{"compound": "tetragonal zirconium silicate (ZrSiO4)", "space_group": "I41/amd", "system": "gold on the zirconium site (Au_Zr)", "method": "G0W0@r²SCAN + r²SCAN relaxation energies", "remark": "spin-orbit coupling matters here, and is left out; less sure for a partly filled d or f shell; the host's gap may be too narrow; a doubtful quasiparticle; not converged with the cell's size; not checked against measurements", "trap level E_t − E_v (0/-) [eV]": 1.79}
{"compound": "hexagonal pentatitanium trisilicide (Ti5Si3)", "space_group": "P63/mcm", "system": "bound C–vacancy pair, with the vacancy on the Si site,", "method": "PBEsol on rescaled r²SCAN geometries", "remark": "not checked against measurements", "log10 of the vacancy concentration per host atom required to trap 50% of the C at 100 °C": -4.4, "log10 of the vacancy concentration per host atom required to trap 50% of the C at 400 °C": -3.0, "log10 of the vacancy concentration per host atom required to trap 50% of the C at 800 °C": -2.3}
{"compound": "amorphous 1:1:4 indium-gallium-zinc oxide", "system": "O atom (bonded to 4 Zn; 2.66 Å from the defect) at an O vacancy holding one H (charge -1; as H on metal; the missing O was bonded to 1 In and 2 Zn; nearest metals Zn at 1.6 Å, Zn at 1.8 Å, In at 1.8 Å, In at 2.8 Å and Zn at 2.8 Å)", "method": "HSE06 on r²SCAN geometries", "remark": "such values missed their lab check; a learned potential made the glass; metals trap two of the electrons, and in HSE06 such forms are almost never as stable as charge +1", "¹⁷O quadrupole coupling constant (C_Q) [MHz]": 1.98}
{"compound": "bare NiAl(110)", "system": "ordered monolayer of the phosphonic acid C6H7O3P (R-PO(OH)2 → RPO3H* + ½ H2, R = phenyl), 3.46 molecules per nm², 2 per cell", "method": "rev-vdW-DF2", "remark": "not checked against measurements", "ΔE_rxn per molecule (vs uncoated surface + gas, negative if favourable) [eV]": -2.57, "area-normalized reaction energy with respect to the uncoated substrate and the vapor (negative values favorable) [eV/nm²]": -8.9, "bare-substrate work function [eV]": 4.91}
{"compound": "clean Co(0001)", "system": "S atom (bonded to 2 H, and to 2 Co of the surface) of intact adsorbed H2S, surface coverage 1.19 nm⁻²", "method": "RPBE ΔSCF on r²SCAN+rVV10 geometries", "remark": "at best metastable, as a reacted form is lower", "S 2p3/2 core-level binding energy (CLBE, Fermi-level reference, aligned to one measured peak) [eV]": 163.98}
{"compound": "cubic scandium trialuminide (Al3Sc)", "space_group": "Pm-3m", "system": "L12 phase, under P = 8 GPa, tensile loading along [111], remaining stress components relaxed, stress and strain referred to the hydrostatically compressed state", "method": "DFT-PBEsol", "Cauchy stress at 1% tensile strain [GPa]": 2.38, "Cauchy stress at 2.5% tensile strain [GPa]": 5.62, "Cauchy stress at 5% tensile strain [GPa]": 10.3, "Cauchy stress at 7.5% tensile strain [GPa]": 14.1, "Cauchy stress at 10% tensile strain [GPa]": 17.4, "Cauchy stress at 12.5% tensile strain [GPa]": 20.1}
{"compound": "bilayer of H-WSeTe (Se-W-Te from the bottom) in AbA CbC stacking", "system": "bottom-up stacking notation, uppercase anions", "method": "r²SCAN+rVV10", "remark": "not checked against measurements", "E_v(K) vs. top-surface vacuum level [eV]": -4.160, "wavefunction weight on layer 1 from the bottom at the valence band edge E_v [%]": 99, "wavefunction weight on layer 2 from the bottom at the valence band edge E_v [%]": 1, "E_C(K) − E_vac,top [eV]": -3.304, "layer 1 character of the conduction-band minimum (bottom layer = 1) [%]": 0.00, "layer 2 character of the conduction-band minimum (bottom layer = 1) [%]": 100}
{"compound": "clean W(100)", "system": "one impact of a neutral 8 eV He atom, incidence along the surface normal, lateral distance 1.87 Å to an W atom at the top and 0.60 Å to an W atom 1.5 Å below the top, slab temperature 0 K", "method": "PBEsol molecular dynamics", "remark": "not checked against measurements; the slab relaxed to another structure in this functional; one trajectory, not a mean", "max. He depth relative to the highest host atom (positive below, negative above) [Å]": 0.31, "highest recoil energy among substrate atoms [eV]": 0.48}
{"compound": "monoclinic zirconia", "space_group": "P21/c", "system": "cobalt on the zirconium site (Co_Zr), charge +1, spin 2, about C1 symmetry, nucleus: O with 1 Co at 1.92 Å and 2 Zr at 2.08 to 2.09 Å, 1.92 Å from the atom with the most spin", "method": "hybrid DFT (HSE06)", "remark": "a lower, rearranged state exists; the ground state is unsure", "isotropic ¹⁷O hyperfine constant A_iso [MHz]": -1.76, "uniaxial hyperfine constant b of the oxygen-17 nucleus (A∥ = a + 2b) [MHz]": 5.43, "C_Q(¹⁷O) [MHz]": -7.67, "nuclear quadrupole coupling asymmetry η": 0.31, "N↑ − N↓ in the atom's Voronoi cell [electrons]": -0.144, "l = 0 projected spin population in the atom's PAW sphere [electrons]": -0.001}
{"compound": "IGZO (InGaZnO4)", "system": "O recoil, layered Ga/Zn-ordered structure (b < a < c), PKA bonded to 1 Ga and 3 In, 182-atom supercell at 0 K, recoil along [1 -0.25 -0.31], 65° from aiming at a bonded neighbour, passing 0.7 Å from the O atom 4.5 Å ahead", "method": "r²SCAN molecular dynamics", "remark": "this method missed its lab check in oxides; may be off, as a trajectory didn't conserve energy well; may depend on the k-points and the cell's size", "threshold displacement energy for any permanent damage [eV]": 12.5, "threshold displacement energy for Frenkel pair formation (not necessarily involving the struck atom) [eV]": 12.5}
{"compound": "bare Ta(110)", "system": "surface Ta atom (bonded to 10 Ta, and to N and F of the adsorbate; 0.2 Å above the adsorbate-free surface's top heavy atom) beside reacted NF3 (split into N (on Ta) and 3 × F (on Ta)), coverage 0.81 per nm²", "method": "r²SCAN ΔSCF on r²SCAN+rVV10 geometries", "remark": "its lab check passed, but had no case like this; other products may be lower", "Ta 4f7/2 core-level binding energy (CLBE, Fermi-level reference, aligned to one measured peak) [eV]": 22.47, "Ta 4f7/2 CLS relative to the substrate component [eV]": 0.91, "initial-state part of BE(Ta 4f7/2) − BE(substrate Ta 4f7/2) [eV]": 0.94, "final-state (screening) contribution to the Ta 4f7/2 binding energy shift from the substrate line [eV]": -0.03}
{"compound": "hexagonal La2O3", "space_group": "P-3m1", "system": "Co on La's site, net spin 3 μB at charge -1 and 2 μB at charge -2, in a metastable form at charge -2", "method": "hybrid DFT (HSE06)", "remark": "it has rearranged away from the named sites; the carrier changes its orbital on the way; a real capture probably passes through an excited state; one vibration describes it poorly; the host also self-traps holes; from an extrapolated curve; such barriers missed their lab check, and real ones can be far lower", "nonradiative hole capture barrier in the Marcus approximation, charge state -2 before capture [eV]": 1.13}
{"compound": "a Ga vacancy with added 3 H near the interface of amorphous Al2O3 on amorphous InGaZnO4", "system": "2.2 Å into the amorphous InGaZnO4 from interface 1", "method": "HISS", "remark": "one site in one model; the passivant doesn't stay bonded at the defect; the defect moves or rebonds away from this site; includes a wider rearrangement of the stack; its depth differs with its charge; the same calculation in HSE06 missed its lab check", "E(+2/0) − E_V, with E_V of amorphous InGaZnO4 [eV]": 1.99}
{"compound": "cubic zinc sulfide", "system": "scandium on the zinc site (Sc_Zn)", "method": "DFT (r2SCAN)", "Bader charge of the Sc atom in charge state +1 [e]": 1.85}
{"compound": "SiHCl3(ads) → SiHCl2(ads) + Cl(ads) on Si-terminated IrSi(011), axes b < a < c, at an Ir precoverage of 19.1 nm⁻²", "system": "surface cell area 1.57 nm²", "method": "rev-vdW-DF2", "remark": "this method missed its lab check on clean surfaces' barriers; the surface itself rearranges; the clean surface's value is doubtful; the saddle is mainly another motion than the bond's breaking; it binds differently on the clean surface", "change in apparent activation energy relative to the clean surface, both measured from the gas phase [eV]": -0.14}
{"compound": "amorphous In-Ga-Zn oxide (In:Ga:Zn = 4:1:1)", "system": "O atom (bonded to 4 In; to 3 In without the defect; 3.79 Å from the defect) at interstitial H (charge +1; as a hydroxyl; nearest metals Zn at 2.3 Å, Ga at 2.5 Å, In at 2.6 Å, In at 3.4 Å and In at 3.4 Å)", "method": "HSE06 on r²SCAN geometries", "remark": "such values missed their lab check; a learned potential made the glass; includes a lasting rearrangement of the glass", "¹⁷O quadrupole coupling constant (C_Q) [MHz]": 1.94}
{"compound": "amorphous In-Ga-Zn oxide (In:Ga:Zn = 2:1:3)", "system": "O atom (bonded to 1 In, 1 Ga and 2 Zn; to 1 In, 1 Ga and 3 Zn without the defect; 3.12 Å from the defect) at an O vacancy holding two H (charge +2; as one H on metal and a hydroxyl; the missing O was bonded to 2 In and 2 Zn; nearest metals In at 2.1 Å, In at 2.2 Å, Zn at 2.6 Å, Zn at 3.1 Å and Zn at 3.2 Å)", "method": "DFT (r2SCAN)", "remark": "such values missed their lab check; a learned potential made the glass", "¹⁷O quadrupole coupling constant (C_Q) [MHz]": 0.64, "asymmetry parameter of the nuclear quadrupole interaction": 0.77}
{"compound": "conversion of S(O)2(OH)(OOH) and Si(OH)3(GeH3) to H2SO4 and Si(OH)3(OGeH3) in an aqueous medium", "system": "in pure water, 1 M undissociated molecules, continuum solvation only", "method": "ωB97M-V/C-PCM//B3LYP-D4", "remark": "checked against only a few measurements", "Gibbs free energy of reaction at 25 °C [kJ/mol]": -488.3}
{"compound": "beta-Ga2O3", "space_group": "C2/m", "system": "Li on Ga's site next to N on O's site, charge 0, spin 1/2, on the O site with 3 Ga at a mean 1.91 Å and the Ga site with 6 O at a mean 2.00 Å, about C1 symmetry, nucleus: O with 3 Ga at 1.83 to 1.99 Å, 2.63 Å from the atom with the most spin", "method": "PBEsol on HSE06 geometries", "isotropic ¹⁷O hyperfine constant A_iso [MHz]": -6.39, "uniaxial hyperfine constant b of the oxygen-17 nucleus (A∥ = a + 2b) [MHz]": -4.62, "C_Q(¹⁷O) [MHz]": 5.06, "N↑ − N↓ in the atom's Voronoi cell [electrons]": 0.027}
{"compound": "C on Si's site with added H near the interface of nitrided SiO2 on 4H-SiC(11-20)", "system": "distance 6.8 Å from interface 1 into 4H-SiC", "method": "DFT (r2SCAN)", "remark": "one site in one model; the passivant doesn't stay bonded at the defect; not checked against measurements", "H trapping energy relative to the H interstitial 6.8 Å into 4H-SiC (positive = bound), E_F = E_V of 4H-SiC [eV]": 1.54, "binding energy (bound if positive) versus interstitial H at a depth of 6.8 Å in 4H-SiC, Fermi energy at mid-gap of 4H-SiC [eV]": 1.72}
{"compound": "polar orthorhombic (Pca21) Hf0.5Zr0.5O2 with Ge on 3.12% of the cation sites and Ti on 3.12% of the cation sites", "system": "stress-free, one quasi-random Hf15Zr15GeTiO64 cell", "method": "r²SCAN+rVV10", "average anion off-centering along the polar direction, relative to the fluorite sites [Å]": 0.260}
{"compound": "Ga-on-Si substitution near the SiO2/polar Al0.25Ga0.75N interfaces", "system": "5.8 Å into the amorphous SiO2 from interface 2, the N face, (000-1), of Al0.25Ga0.75N against SiO2, at a site bonded to 4 O, Fermi level at the VBM of Al0.25Ga0.75N, against α-Ga and Si", "method": "DFT (r2SCAN)", "remark": "one site in one model; includes a wider rearrangement of the stack; not checked against measurements", "E_f (q = +1) [eV]": 5.52}
{"compound": "Si4O5N2-on-silicon system with (001) substrate orientation", "system": "N atom (bonded to 3 Si at 1.70 to 1.77 Å; 2.5 Å from the defect's centre; 0.4 Å into the amorphous Si4O5N2 from the interface) at an O vacancy with added NH (charge 0; 0.2 Å into the amorphous Si4O5N2 from the interface) in a stack", "method": "r²SCAN ΔSCF on HSE06 geometries", "remark": "atoms' shifts narrowly missed their lab check; one small model of the interface", "N 1s XPS peak shift toward higher binding energy from the average position inside the amorphous Si4O5N2 before the defect is introduced [eV]": -0.66}
{"compound": "gaseous AgF2", "system": "name: silver difluoride", "method": "binary-encounter-Bethe (BEB) theory on Hartree-Fock orbitals with an ωB97M-V threshold", "remark": "not checked against measurements", "electron-impact ionization rate constant (Maxwellian EEDF, T_e = 2 eV) [m³/s]": 2.3e-17, "electron-impact ionization rate constant (Maxwellian EEDF, T_e = 3 eV) [m³/s]": 3.3e-16, "electron-impact ionization rate constant (Maxwellian EEDF, T_e = 5 eV) [m³/s]": 3.5e-15, "electron-impact ionization rate constant (Maxwellian EEDF, T_e = 10 eV) [m³/s]": 2.6e-14}
{"compound": "amorphous 1:2:1 indium-gallium-zinc oxide", "system": "In atom (bonded to 5 O at 2.11 to 2.34 Å), sample 6, generated by quenching, no defect introduced", "method": "HSE06 on r²SCAN geometries", "remark": "such values missed their lab check, which had only other elements; a learned potential made the glass", "¹¹⁵In NQCC (C_Q) [MHz]": 212}
{"compound": "gaseous RuFCl2", "system": "name: dichlorofluororuthenium", "method": "binary-encounter-Bethe (BEB) theory on G0W0 levels//ωB97X-D3(BJ)", "remark": "not checked against measurements", "maximum of the total ionization cross section σ_ion(E) for electron collisions [Å²]": 12.9, "energy of the electron-impact ionisation cross-section maximum [eV]": 80}
{"compound": "gas-phase proton-transfer reaction Ta(CH3O)2Br3 + CH3OH → Ta(CH3O)3Br2 + HBr", "method": "ωB97X-D3(BJ)", "interatomic distance R(Ta-O) of the newly created bond in the first product [Å]": 1.88, "Mayer's bond order for the new tantalum-oxygen bond in the first-listed product": 1.16, "Hirshfeld charge of Ta in the first product [e]": 0.72, "newly formed H–Br bond distance in product 2 [Å]": 1.42, "Mayer bond order of the new H-Br bond in the second product": 0.99}
{"compound": "a-GaZnO (Ga:Zn = 1:5)", "system": "O atom (bonded to 1 Ga and 3 Zn at 1.85 to 2.29 Å), sample 6, generated by quenching, no defect introduced", "method": "DFT (r2SCAN)", "remark": "such values missed their lab check; a learned potential made the glass", "¹⁷O quadrupole coupling constant (C_Q) [MHz]": 3.31, "asymmetry parameter of the nuclear quadrupole interaction": 0.28}
{"compound": "wurtzite aluminum nitride", "space_group": "P63mc", "system": "rhenium on the aluminum site (Re_Al), M_tot = 4 μ_B at q = 0, M_tot = 5 μ_B at q = -1, metastable state at q = 0", "method": "r²SCAN + one-dimensional multiphonon theory with HSE06 coupling", "remark": "such values missed their lab check badly, and real capture can be far faster", "direct nonradiative multiphonon electron capture cross section at T = 300 K, initial charge state 0 [cm²]": 2.6e-15}
{"compound": "a-SiOCN (11 at.% H, Si40O40N18C10H14 supercell)", "system": "reaction Si-C + HBr → Si-Br + H-C of one molecule with one Si-C bond, at one 1.86 Å bond picked as typical, with the attacked Si bonded to 2 O, 1 N and 1 C, and the leaving C to 2 H and 2 Si at angles of 109°, 110° and 112° to the bond, with the molecule beside it, before it reacts", "method": "r²SCAN+rVV10", "remark": "the glass is a bond-switching model", "q_Bader(attacked Si) [e]": 3.12, "partial charge (Bader) on the leaving C [e]": -1.47, "q_Bader(Br of the molecule) [e]": -0.16, "Bader charge of the transferred hydrogen [e]": 0.18}
{"compound": "clean Ti(0001)", "system": "N atom (in H3N2; bonded to H and N, and to 3 Ti of the surface) of the adsorbed product of the step N2H4 → NHNH2* + H* (N2H4 dissociates at a bond to H), surface coverage 0.84 nm⁻²", "method": "RPBE ΔSCF on r²SCAN+rVV10 geometries", "remark": "not checked against measurements; the product may have lower forms", "N 1s CLS (reference: N bonded to 2 H and N in N2H4 gas, adsorbate-free surface WF added) [eV]": -2.46}
{"compound": "zinc blende gallium arsenide", "space_group": "F-43m", "system": "manganese on the gallium site (Mn_Ga), charge 0, spin 2, about C3v symmetry, nucleus: Mn with 4 As at 2.50 to 2.52 Å, part of the defect and with the most spin", "method": "PBEsol on HSE06 geometries", "remark": "not checked against measurements", "manganese-55 quadrupolar coupling constant [MHz]": 24.4}